First-principles data

At the DFT-HSE06 level, a Be_Al center in wurtzite AlN (charge 0, spin 1/2, about C3v symmetry, nucleus: N with 4 Al at 1.89 to 1.90 Å, 2.88 Å from the atom with the most spin, mean of 3 alike) shows a nitrogen-14 hyperfine interaction tensor eigenvalue closest to zero of 1.08 MHz, an intermediate-magnitude principal value of the ¹⁴N hyperfine tensor of 1.12 MHz, an A(¹⁴N) principal value (largest in magnitude) of 8.45 MHz and a core contribution to A_iso(¹⁴N) of -2.28 MHz.
According to TASK on r2SCAN geometries, GaP (F-43m) with Be on 3.12% of the Ga sites (7.7×10²⁰ cm⁻³) (periodic array of neutral dopants, at the undoped r2SCAN lattice, no spin-orbit coupling) (remark: the same calculation in HSE06 missed its lab check) has an optical mass m_opt of the pristine host in the rigid-band approximation (RBA) at equivalent hole doping of 0.436 mₑ and an unscreened plasma energy E_p for an equal density of holes in the frozen band structure of the undoped crystal of 1.56 eV.
According to RPBE//rev-vdW-DF2, the bond scission of adsorbed Al(CH2CHCH2)(CH3)2 that gives Al(CH2CHCH2)(CH3)* and CH3* on the Al-terminated (10-11) surface of Ni2Al3 (remark: this method puts whole depositions too far uphill) has an energy of reaction with all species adsorbed separately of -0.43 eV.
At the r2SCAN-D4/SMD//B3LYP-D4 level, Ge-O bond breaking by HF2⁻(aq) in GeO2 modeled as a Ge(OH)F2-OGe(OH)3 cluster (associative attack at 1 molar etchant, with 3 more water molecules included explicitly) (remark: this method missed its lab check) shows a G(TS4) − G(separated reactants), Ge-F forms, H transfer, 25 °C of -32.9 kJ mol⁻¹, a G_rel of the 4th intermediate (adduct, 25 °C, separated reactants as reference) of -69.8 kJ mol⁻¹, a TS5 Gibbs free energy w.r.t. reactants at infinite separation (H transfer, 25 °C) of -58.2 kJ mol⁻¹, a Gibbs free energy at 25 °C of adduct intermediate Int5 referenced to the infinitely separated reactants of -63.2 kJ mol⁻¹ and a ΔG(TS6, Ge–O cleavage) vs. separated reactants at 25 °C of -39.5 kJ mol⁻¹.
At the HISS + one-dimensional multiphonon theory with HSE06 coupling level, a vacancy of Si in ZrSiO4 (space group I41/amd) (net spin 0 μB at charge -2 and 1 μB at charge -3, in a metastable form at charge -2) (remark: one charge is never the lowest (negative U); a lower electronic state was found; one vibration describes it poorly; the carrier moves to other atoms on the way, and a lower barrier may exist; the repulsion is overstated; such values missed their lab check badly, and real capture can be far faster) shows a direct MPE electron capture cross section at 300 K (initial charge -2) of 3.8e-23 cm².
At the PBE0-D3(BJ) on r2SCAN+rVV10 geometries level, the reaction Se-Se + H2S → Se-SH + H-Se of one molecule with one Se-Se bond in non-crystalline GeSe2 (at one 2.34 Å bond picked for a low transition state and for a low product, with the attacked Se bonded to 1 Se and 1 Ge, and the leaving Se to 1 Se and 1 Ge at an angle of 101° to the bond) (remark: barely checked against measurements; a learned potential made the glass; other bonds change too; probably about 0.2 eV too low, to judge by coupled cluster on molecules; a higher saddle may lie on the way; counted from a lower form of the glass) shows a transition-state energy relative to the gas-phase molecule and pristine glass of 0.73 eV.
According to r2SCAN+rVV10, the band of the Cu-O stretch of O bonded to C and Cu (mixed with the skeletal bend at C bonded to two C and O; one mode per cell) at the reacting site after the step Cu(acac)2 → Cu(acac)* + acac* on clean Ru(0001) (A_cell = 1.0 nm²) (remark: not checked against measurements; the product may have lower forms) has an absolute IR intensity A per cell (E-field perpendicular to the surface) of 0.7 km/mol.
At the DFT-HSE06 level, Pca2₁ Hf0.5Zr0.5O2 with Sr on 6.25% and Ta on 12.5% of the cation sites (unstressed, disorder represented by a single Hf13Zr13Ta4Sr2O64 quasirandom cell) (remark: not checked against measurements) shows an ε_∞ (mean) of 4.56.
At the HSE06 on r2SCAN geometries level, interstitial Ti in amorphous AlN (charge state q = 0, lowest-energy site per supercell, averaged over supercells) (remark: not checked against measurements; a learned potential made the glass) shows an incorporation energy relative to an isolated Ti atom of -3.47 eV.
According to r2SCAN+rVV10, the reaction Zn-O + HF → Zn-F + H-O of one molecule with one Zn-O bond in non-crystalline Zn2SiO4 (one representative bond of length 1.95 Å between the attacked Zn (bound to 4 O) and the departing O (bound to 1 Si and 2 Zn, at 109° and 135° to the bond)) (remark: a learned potential made the glass) has a calculated zone-centre energy gap of the cell prior to the molecule's arrival of 2.75 eV and a calculated HOMO–LUMO gap of the reactant-complex cell at Γ of 2.70 eV.
At the DFT-r2SCAN level, C on O's site next to N on O's site in HfZrO4 (space group Pc) (polar orthorhombic phase, Hf and Zr in alternate (001) planes, charge -1, at a 4-fold site of O and a 3-fold site of O, C1 symmetry, atom: the defect's N, with 1 C, 2 Hf, 2 Zr and 1 O as neighbours) shows an on-site IFC along the stiffest principal axis (rest of the lattice fixed) of 27.0 eV/Å², an on-site force constant along the intermediate principal axis (all other atoms fixed) of 17.4 eV/Å² and an on-site force constant along the softest direction (all other atoms fixed) of 13.5 eV/Å².
At the DFT-HSE06 level, the H_i–Ga_Ti center in rutile TiO2 (charge -1, spin 1/2, about C1 symmetry, nucleus: O with 3 Ti at 1.89 to 2.04 Å, 2.04 Å from the atom with the most spin) shows a ¹⁷O hyperfine coupling (A_xx + A_yy + A_zz)/3 of 5.50 MHz, a ¹⁷O anisotropic HFCC A_aniso (A∥ = A_iso + 2A_aniso) of -2.40 MHz, a nuclear quadrupole coupling constant of ¹⁷O of 1.34 MHz, an EFG asymmetry parameter η of 0.84, a Voronoi atomic spin population ρ of 0.015 electrons and a net s-electron spin within the atom's projector augmented-wave sphere of -0.001 electrons.
According to PBEsol on r2SCAN geometries, La on Hf's site (2.7 Å into the monoclinic HfO2(010) from the electrode's outer plane; nearest its centre are La at 0.0 Å, O at 2.2 Å and O at 2.4 Å) in a stack of W(110)/m-HfO2(010)/W(110) stack with 5.6 extra O atoms per nm² (remark: atoms' shifts narrowly missed their lab check; one small model of the interface; includes a wider rearrangement of the stack; atoms move off their sites) has an average initial-state Hf 4f BE shift due to the defect for 2 atoms 3.6 Å from its center of -0.11 eV, an O 1s ΔBE due to the defect (initial state, single atom, r = 3.6 Å from the defect centre) of -0.17 eV and a Hf 4f ΔBE due to the defect (initial state, single atom, r = 3.7 Å from the defect centre) of -0.17 eV.
According to CCSD(T) with measured sublimation enthalpies, the reaction Ni(CH2CHCH2)Cp(g) + 1/3 HCHO(g) → Ni(s) + 5/3 CpH(g) + 1/3 H2O(g) has a heat of reaction at 298 K (ΔH) of -0.20 eV.
At the DFT-HSE06 level, N-on-O substitution near the SiO2/polar Al0.25Ga0.75N interfaces (1.3 Å inside a-SiO2, from interface 1, the metal face (0001) of Al0.25Ga0.75N against SiO2, site with 1 Ga + 2 Si neighbours) (remark: one site in one model; this method missed its lab check) shows an a_iso (14N, atom with the most spin, q = 0) of 32.6 MHz.
At the ωB97M-V//ωB97X-D3(BJ) level, the gas-phase oxidative addition Rh(EtCp) + Cl2 → Rh(EtCp)Cl2 (remark: this method missed its lab check on transition metals' reaction enthalpies) shows a ΔH_rxn at 298 K of -433.1 kJ mol⁻¹, a ΔG of reaction at 100 °C and 1 bar of -370.1 kJ mol⁻¹, a ΔG of reaction at 200 °C and 1 bar of -352.6 kJ mol⁻¹, a ΔG of reaction at 300 °C and 1 bar of -335.2 kJ mol⁻¹ and a ΔG of reaction at 400 °C and 1 bar of -317.7 kJ mol⁻¹.